First-principles data

rock salt Al0.75Sc0.25N with C on 4.17% of the anion sites and O on 4.17% of the anion sites (stress-free, one quasi-random Al36Sc12C2N44O2 cell) was studied in r2SCAN+rVV10, where its effective coordination number (ECN) of C equals 5.8, its mean bond length of carbon atoms equals 2.078 Å, its effective coordination number (ECN) of O equals 5.0 and its mean bond length of oxygen atoms equals 2.110 Å.